First-principles data

[Ge(C6H5O3)(OH)4]- in aqueous media, octahedral, singlet, ligand bound by 1 carbonyl O and 1 phenolic O; ligand, in any protonation state: maltolate / ωB97M-V/SMD//B3LYP-D4 with no outer waters / Wiberg bond order between Ge and the ligand's phenolic O: 0.45 / Wiberg bond order of the Ge–O bond to the ligand's carbonyl group: 0.32 / lowest Ge–hydroxide bond order (Wiberg): 0.60 / largest Wiberg index between germanium and any coordinated OH⁻: 0.62